Calculated properties

## RbK5P2 (11-20) surface (space group P3m1, No. 156), 11.3 Å thick film
HSE results
computed direct band gap: 0.461 eV

## RbVCl6 (space group C2/m), (010) surface, 17.2 Å film
HSE results
computed direct band gap: 1.969 eV

## Sr2SiO4 (space group P21/m), (110) surface, 7.7 Å film
LDA results
computed direct band gap: 2.635 eV

## KZnSb (11-20) surface (space group P-6m2, No. 187), 6.7 Å thick film
HSE results
computed direct band gap: 1.284 eV